Computed values

Within DFT-r2SCAN, rhombohedral In2Al2PAs3 in R3m, #160 (biaxial ε∥ = -1.6%, (11-20) plane) is found to have a unit cell dimension a of 3.791 angstrom, a c lattice constant of 37.44 angstrom, a crystal density of 5.673 g/cm³, a mean nearest-neighbor separation of 2.642 angstrom, a shortest center-to-vertex distance in the P coordination polyhedron of 2.512 angstrom and a maximum first-shell bond length around phosphorus of 2.795 angstrom.